First-principles data

H3Ni2O4 (Cm) by r²SCAN+rVV10 (remark: the magnetic order is undecided) => net magnetization 0.00 μB per atom
Rb2SF6 (P-3m1) by r2SCAN => net magnetization 0.00 μB per atom